{"compound": "InCa2N(001) surface", "space_group": "Cmcm", "system": "film thickness 10.0 Å", "method": "r²SCAN", "remark": "doubtful", "D(E_F) [states/eV per atom]": 0.360}
{"compound": "tetradymite-type Sb2SeTe2", "space_group": "R-3m", "method": "PBE+D3(BJ)", "heat of formation [eV atom⁻¹]": -0.2}
{"compound": "magnesium sulfide", "system": "slab cut parallel to the (001) plane, thickness ≈ 10 Å, Ca substituted for the outermost Mg", "method": "GGA-PBE", "avg. NN distance r_NN [Å]": 2.614, "thickness excluding van der Waals radii [Å]": 8.251, "d_NN between a substituted site and the rest of the film [Å]": 2.614}
{"compound": "hafnium(IV) nitride", "space_group": "I-43d", "system": "neutral vacancy on the hafnium sublattice, nitrogen-rich, 28 atoms/cell", "method": "MACE-MPA-0 (machine-learned potential)", "formation energy E_f [eV]": 5.3}
{"compound": "NbSiC2", "space_group": "R3m", "system": "(11-20) surface, 9.6 Å film", "method": "GGA-PBE", "remark": "doubtful: it includes the strain energy of another functional's geometry", "surface formation energy [J m⁻²]": 1.7}
{"compound": "Zn3SiSe", "space_group": "P3m1", "method": "LDA", "calculated VBM–CBM gap [eV]": 0.0}
{"compound": "Cu3InO2(100) surface", "space_group": "P2", "system": "film thickness 9.1 Å", "method": "PBE+U", "work function Φ [eV]": 3.8}
{"compound": "TiHfC2", "space_group": "R-3m", "system": "neutral vacancy on the titanium sublattice, supercell size: 28 atoms", "method": "GGA-PBE", "DOS within ~0.4 eV of E_F [states/eV per atom]": 0.285}